With DFT-r2SCAN, we obtain for ordered Mg₀.₅Zn₀.₅O [Pmmn, no. 59] (+3.6% uniaxial strain along [001]) an orientationally averaged effective hole mass (harmonic average) of 1.345 m_0, an E(ε) − E(0) of 9.316 meV per atom and an axial stress under uniaxial loading (tensile positive) of 8.557 GPa.